{"compound": "breakdown of Si(CH3)3(OH) already adsorbed on tungsten (110) into Si(CH3)2(OH)* and CH3*", "method": "RPBE//rev-vdW-DF2", "ETS − EIS, with the adsorbed reactant as initial state [eV]": 1.19, "transition-state energy relative to the gas-phase reactant [eV]": 1.02}
{"compound": "zircon-type HfSiO4", "system": "(V_O + Ti_Hf) complex, charge -2, spin 1, about Cs symmetry, nucleus: Hf with 7 O at 2.07 to 2.27 Å, 3.28 Å from the atom with the most spin", "method": "PBEsol on HSE06 geometries", "remark": "hardly checked against measurements for such a metal; the isotropic part lacks core polarization", "isotropic component of the ¹⁷⁷Hf hyperfine tensor [MHz]": 11.9, "¹⁷⁷Hf anisotropic hyperfine parameter b (A∥ = a + 2b) [MHz]": 2.05}